1. hydrogen interstitial close to the amorphous Al2O3/amorphous SiO2 interface, distance to interface 1 = 4.7 Å, in a-SiO2, CN(O) = 1 at q = +1, CN(Si) = 1 at q = -1: TASK (remark: one site in one model; includes a wider rearrangement of the stack; not converged with the cell's size; the same calculation in HSE06 missed its lab check) ε(+1/-1) − E_VBM, a-Al2O3 3.55 eV
2. As at the Al site near the cation-terminated In0.5Ga0.5As(001) interface with Al2O3 on top, 2.1 Å into the amorphous Al2O3 from interface 1, the upper cation-terminated (001) face of In0.5Ga0.5As against Al2O3, at a site bonded to 6 O: HSE (remark: one site in one model; one charge is only metastable; includes a wider rearrangement of the stack; not converged with the cell's size; this method missed its lab check) ε(+1/0) − E_VBM, a-Al2O3 1.32 eV, depth of the (+1/0) defect level below the conduction band edge of amorphous Al2O3 4.12 eV
3. near-interface hydrogen interstitial in Al2O3/4H-SiC(0001), d = 5.1 Å into 4H-SiC, interface 2, 4H-SiC (000-1) (C face)/Al2O3, q = +1: bonded to 1 C + 1 Si, q = -1: bonded to 3 Si: HSE (remark: one site in one model; a metastable level; this method missed its lab check) ε(0/-1) − E_VBM, a-Al2O3 3.80 eV, depth of the (0/-1) defect level below the conduction band edge of amorphous Al2O3 1.64 eV
4. In vacancy near the interface of Al2O3 on an In-terminated InP(001) surface, depth 3.5 Å into InP from interface 1 (top cation-terminated InP(001)/Al2O3 interface), bonded to 4 P: HSE (remark: one site in one model; one charge is only metastable; the defect moves or rebonds away from this site; this method missed its lab check) ε(0/-3) − E_VBM, a-Al2O3 3.19 eV, depth of the (0/-3) defect level below the conduction band edge of amorphous Al2O3 2.25 eV